Computed values

Ba2O5I (C2) was studied in SevenNet-0 (machine-learned potential), where its volume equals 21.7 Å3/atom. Within GGA-PBEsol, Ga2Mg3O6 (R3m, rhombohedral) is found to have a volume of 11.1 Å3/atom. Within MACE-MPA-0 (machine-learned potential), Zn2Mg3O5 (C2/m, monoclinic) ((010) biaxial strain, ε = +0.75%) is found to have a volume of 10.0 Å3/atom. Within HISS, BaLaNi2Bi2 (P-3m1) is found to have a volume of 27.0 Å3/atom.